compound	space group	system	functional	density of states within about 0.4 eV of the Fermi level [states/eV per atom]
LaMg<sub>2</sub>Pd<sub>2</sub>	I4/mmm, #139	-	r²SCAN	0.486
GeSi<sub>10</sub>Sn<sub>3</sub>	Cm, #8	neutral Ge-on-Si antisite (GeSi) (site 2 of 10), calculated in a cell of 42 atoms	r²SCAN	0.084